Simulation summary

With r2SCAN+rVV10, we obtain for Sn₃LaS₆ (P2₁/m) a main component V_zz of the EFG tensor at La of 5.35 ×10²¹ V/m², an EFG asymmetry parameter η at the La site of 0.45, a La NQCC (absolute value) of 26.6 MHz and a highest zero-field quadrupole resonance frequency of the La nuclei of 5.59 MHz.